isolated neutral Ca–Tl atom pair, lowest electronic state found, unrestricted calculation
functional: scalar-relativistic MP2
remark: unlike r2SCAN's
net unpaired electron count at an internuclear distance of 0.5 Å: 1

hexagonal wurtzite Ga<sub>0.67</sub>Sc<sub>0.33</sub>N(0001) slab between the Ta-terminated (111) surfaces of two TaN electrodes shorted together, 8 cation monolayers, zigzag-chain minority-cation order, rs-TaN epitaxially strained to the film, single-domain state
functional: r2SCAN+rVV10
remark: not checked against measurements
second in-plane principal strain ε<sub>2</sub> of the electrode lattice-matched to the film (tension positive): 6.5 %
higher principal misfit strain in the electrode fitted to the film (+ tensile, − compressive): 6.5 %